First-principles data

AlGaSc (P-6m2, No. 187), Hf replacing Sc (Hf_Sc), 1 in every 12 substituted by PET-OMat-S (machine-learned potential) → substitutional energy 0.54 eV
C11b PdTi2, Fe replacing Pd (Fe_Pd), 1 in every 9 substituted by r2SCAN (remark: doubtful) → substitutional energy 1.50 eV
Ti4W4Co4Ni3Pt (Immm) by optPBE-vdW → cell volume per atom 13.5 Å^3/atom
AlB2-type B2Pu, N replacing B (N_B), 1 in every 24 substituted by r2SCAN (remark: not the ground state; doubtful: it includes the strain energy of another functional's geometry) → substitutional energy -0.13 eV
AlMgRh2 (Fm-3m, No. 225), neutral vacant Mg site (Va_Mg), relative to the pure elements, supercell of 32 atoms by MACE-MPA-0 (machine-learned potential) → defect formation enthalpy ΔH_f 2.69 eV
Au3GaMg4 (P4/mmm, No. 123) by PBEsol → mean density of states in a window of roughly ±0.4 eV centred on E_F 0.276 states/eV per atom
GeSe2SnTe2 (P1, No. 1) by PBEsol → cell volume per atom 31.6 Å^3/atom
GeSi3W2 (P21/m, No. 11) by HSE06 → calculated VBM–CBM gap 0.00 eV
Bi2RuZr6 (P31m, No. 157), neutral vacant Bi site (Va_Bi), supercell of 27 atoms by r2SCAN → average outward displacement of the defect's nearest neighbors -0.006 Å, maximum host-atom displacement Δr_max 0.146 Å
Hf4C3 (R-3m), (10-11) surface, 5.6 Å film by MACE-MPA-0 (machine-learned potential) → surface formation energy 2.84 J m-2
Ag2Pt7 (P-31m, No. 162) by SCAN+rVV10 (remark: doubtful: it includes the strain energy of another functional's geometry) → formation energy per atom 0.02 eV per atom
AsGaIn4Sb4 (R3m, No. 160), (11-20) surface plane, thickness t = 6.7 Å by HSE06 → calculated VBM–CBM gap 0.72 eV
Cu3Au-type InPt3, (111) surface plane, thickness t = 4.6 Å by PBEsol → E_vac − E_F 5.05 eV
AgAsIn2Se2 (I-4m2, No. 119), (100) surface plane, thickness t = 8.5 Å by HISS+SOC → calculated E_g^dir 0.754 eV
Mg2Sn4Sr (P-1, No. 2), Ge replacing Sn (Ge_Sn) (site 4 of 4), 1 in every 16 substituted by AM05 → mean density of states in a window of roughly ±0.4 eV centred on E_F 0.400 states/eV per atom
AsIn3Se4Zn (P1, No. 1), neutral vacant Se site (Va_Se) (site 4 of 4), relative to the pure elements, supercell of 36 atoms by r2SCAN → defect formation enthalpy ΔH_f 2.26 eV
AlH5K2 (P4/mmm, No. 123), neutral Cu interstitial (Cu_i), supercell of 32 atoms by r2SCAN → net μ_spin per cell 1 μB, maximum local spin moment 0.030 μB
InN8Sc7 (Pmmm, No. 47), neutral In antisite on the Sc site (In_Sc) (site 1 of 4), supercell of 32 atoms by HSE06 → calculated largest spacing between adjacent energy levels near the Fermi level 1.546 eV, calculated highest occupied to lowest unoccupied eigenvalue gap 1.546 eV
BMg3N3 (P63/m, No. 176), (0001) surface plane, thickness t = 8.9 Å by PBEsol → electron affinity (EA) 2.96 eV
CuIr4Ni3 (Fmm2, No. 42) by r2SCAN → density 16.44 g/cm3, mean nearest-neighbour distance 2.568 Å, lattice constant a 5.335 Å, length of lattice vector b 8.605 Å, unit cell dimension c 8.876 Å, average bond length from Ni to its 12 closest atoms 2.618 Å
Pb5S5SeSn (P3m1, No. 156), Ge replacing Sn (Ge_Sn), 1 in every 4 substituted by r2SCAN+rVV10 (remark: doubtful: it includes the strain energy of another functional's geometry) → substitutional energy 0.61 eV
CsO (Cmce, No. 64), (110) surface plane, thickness t = 15.9 Å by LDA → ionization potential 2.17 eV
CaPt2AuO6 (C2/m), B substituting for O (3-fold site), 1 in 18 by LDA → mean density of states in a window of roughly ±0.4 eV centred on E_F 0.218 states/eV per atom
GaRhZr4 (I422, No. 97) by r2SCAN+D3(BJ)+SOC → mean density of states in a window of roughly ±0.2 eV centred on E_F 0.781 states/eV per atom